Formula & Space group & System & Method & Result \\
\hline
ilmenite-type ZnTiO₃ & R-3, #148 & temperature: 300 & r2SCAN+U & κ_ph ∥ c (300 K, BTE, r2SCAN with Hubbard U) 5.56 W/(m·K); enhancement of lattice thermal conductivity by isotopic purification at room temperature (r2SCAN+U) 0.86 % \\
HoCrO₄Br & P-1, #2 & temperature: 300 & r2SCAN+U & κ_ph ∥ c (300 K, BTE, r2SCAN with Hubbard U) 2.21 W/(m·K) \\
CeVO₄F & Pnma, #62 & temperature: 300 & r2SCAN+U & κ_ph ∥ c (300 K, BTE, r2SCAN with Hubbard U) 1.78 W/(m·K) \\
AlVSe₂O₈ & P2₁/c, #14 & temperature: 300 & r2SCAN+U+rVV10 & κ_ph ∥ c (300 K, BTE, r2SCAN with Hubbard U) 3.27 W/(m·K) \\
karrooite (MgTi₂O₅) & - & temperature: 300 & r2SCAN+U & κ_ph ∥ c (300 K, BTE, r2SCAN with Hubbard U) 10.56 W/(m·K) \\
LuWO4 & P-1 & temperature: 300 & r2SCAN+U & κ_ph ∥ c (300 K, BTE, r2SCAN with Hubbard U) 4.96 W/(m·K) \\